r2SCAN gives the Al_Ti⁰ defect (site 5 of 6) in Ti6Cu5Al [P4mm, no. 99] (48-atom cell) a greatest distance moved by any host atom of 0.081 Å.
PBEsol gives Hf4Ni3P8 [P-4m2] an average DOS within approximately ±0.4 eV of the Fermi level of 0.398 states/eV per atom, a Voigt–Reuss–Hill shear modulus of 84.62 GPa, an E_Hill of 217.2 GPa, a C11 of 266.4 GPa, a C12 of 109.2 GPa and a C13 of 127.4 GPa.
PBEsol gives the Ca_Pd defect in L12 FePd3 (1 in 24) an average DOS within approximately ±0.4 eV of the Fermi level of 0.997 states/eV per atom, a spin polarization P close to the Fermi level of -55.86 % and a maximum atom-resolved spin moment of 3.295 μ_B.
PBE0 predicts that FeGe5N6O3 [P1] (close pair) has a computed electronic gap between occupied and empty levels of 1.860 eV, a total magnetization of the cell of 8 μ_B and a maximum atom-resolved spin moment of 3.752 μ_B.
r2SCAN predicts that the Y2Ni2Te(11-20) surface [P-6m2, no. 187] (4.0 Å film) has a surface energy γ of 1.15 J m-2.
PBEsol predicts that ZnSn2Bi [R3m, no. 160] (remark: without LO-TO splitting) has a highest-frequency Γ mode without LO–TO splitting of 150 cm^-1.
HSEsol predicts that the V_Ti⁰ defect in Sc4TiAl3 [P4/mmm, no. 123] (32-atom cell) has an average DOS within approximately ±0.4 eV of the Fermi level of 0.393 states/eV per atom, a spin polarization P close to the Fermi level of -4.64 %, a total magnetization of the cell of 9.509 μ_B and a maximum atom-resolved spin moment of 1.900 μ_B.
r2SCAN gives the Mn_Ru defect (8-fold site) in Y3Ru3Zn8 [C2/m, no. 12] (1 in 6) a substitution energy E_sub of -0.24 eV.
LDA gives a two-dimensional crystal of SnGeSSe [P21/m, no. 11] (2 layers) a valence band maximum below the vacuum level of 4.96 eV.
vdW-DF3-opt1 predicts that the LiTlSe2(110) surface [I-42d, no. 122] (4.2 Å film) has a CBM depth below vacuum of 4.50 eV.
LDA gives a (001) film of FeCo6Ni2 (about 10 Å thick (on the ordered crystal's own axes)) a WF of 4.60 eV.
mBEEF gives the (101) surface of HfMoSi4 [P4/mmm] (12.0 Å film) a WF of 4.90 eV.